First-principles data

BiIrSc$_4$ in P2$_1$/m was studied in r2SCAN meta-GGA, where its states at Fermi level with spin-orbit coupling equals 0.77 per eV per atom.
Co$_3$BiO$_8$ in P2$_1$ was studied in r2SCAN+U, where its electrons per atom (filled shells, Bi 6s) equals 1.2, its band centre from the valence band top (filled shells, Bi 6s) equals -9.02 eV, its electrons per atom (filled shells, Bi 6p) equals 1.0, its band centre from the valence band top (filled shells, Bi 6p) equals -4.37 eV, its electrons per atom (filled shells, Co 3d) equals 7.0 and its band centre from the valence band top (filled shells, Co 3d) equals -3.07 eV.
Within r2SCAN meta-GGA, IrCoBaAs$_2$ in I$\bar{4}$m2 is found to have an elastic constant (C11) of 142 GPa, an elastic constant (C12) of 27.8 GPa, an elastic constant (C13) of 59.0 GPa, an elastic constant (C33) of 101 GPa, an elastic constant (C44) of 35.0 GPa and an elastic constant (C66) of 30.2 GPa.
Ca2Cu3ZnSi4 in P-4m2 was studied in r2SCAN meta-GGA, where its mean Bader basin volume (Ca) equals 12.9 Å³, its mean Bader basin volume (Cu) equals 15.6 Å³, its mean Bader basin volume (Zn) equals 14.7 Å³ and its mean Bader basin volume (Si) equals 18.8 Å³.